| crystal | system | method | remark | result |
|---|---|---|---|---|
| β-Si3N4(0001) with surface densities of 6.0 nm⁻² for NH2 and 6.0 nm⁻² for NH | gain peak (mostly the N-H stretch of weakly hydrogen-bonded NH2 bonded to Hf and Si; the lower in wavenumber of 2 such) in the infrared difference spectrum (after less before, reacting groups only, field normal to the surface, 20 cm-1 line width) of the step N-HfCl3* + NH3 → N-HfCl2(NH2)* + HCl (earlier: HfCl4 binds at N-H and loses Cl as HCl), cell area 1.5 nm² | r²SCAN+rVV10 | such values missed their lab check in r2SCAN+rVV10; the product may have lower forms | vibrational frequency in the harmonic approximation 3364 cm⁻¹ |
| low-density amorphous InGaZnO4 (5.24 g/cm³) | O atom (bonded to 1 In and 2 Ga; 3.70 Å from the defect) at an O vacancy (charge +2; the missing O was bonded to 2 In and 1 Zn; nearest metals In at 2.0 Å, In at 2.1 Å, Zn at 2.3 Å, Ga at 3.1 Å and Zn at 3.2 Å) | HSE06 on r²SCAN geometries | such values missed their lab check; a learned potential made the glass; includes a lasting rearrangement of the glass | C_Q(¹⁷O) 3.70 MHz |
| clean Si(001)-2×1 | reaction Si2H6(g) → Si2H5* + H* (dissociative adsorption; Si2H5 goes to the Ga atom and H to the Si atom) at the two atoms of one dimer (bare Si and bare Ga), 2.36 nm² cell | r²SCAN+rVV10 | not checked against measurements; one fragment hasn't reached its own site; other bonds change too | energy of the product relative to the separated reactants -0.75 eV |
| amorphous InZnO_x (In/Zn = 2/1) | In atom (neighbours O at 2.13, 2.17, 2.17, 2.21, 2.21 and 2.24 Å; nearest metal Zn at 3.13 Å; 4.57 Å from the defect) at interstitial H (charge 0; as H on metal; nearest metals Zn at 1.7 Å, In at 2.3 Å, Zn at 2.4 Å, Zn at 2.6 Å and In at 3.2 Å) | r2SCAN meta-GGA | a learned potential made the glass; the structure isn't a minimum in HSE06; this method's Ga and In couplings were 30 to 70% too small in two measured radicals; the isotropic part lacks core polarization; this form is never the stable one in HSE06 | a_iso(¹¹⁵In) -35.2 MHz; ¹¹⁵In A-tensor principal value (smallest by absolute value) -27.6 MHz; ¹¹⁵In HFCC (intermediate-magnitude principal component) -38.5 MHz; ¹¹⁵In hyperfine coupling tensor principal component (largest in magnitude) -39.4 MHz |